Calculated properties

r2SCAN with semicore states run on amorphous InGaZnO4, O atom (bonded to 1 In, 1 Ga and 1 Zn at 1.84 to 2.12 Å), defect-free, quenched sample 6 (remark: such values missed their lab check; a learned potential made the glass) finished: nuclear quadrupole coupling constant C_Q of ¹⁷O = 3.96 MHz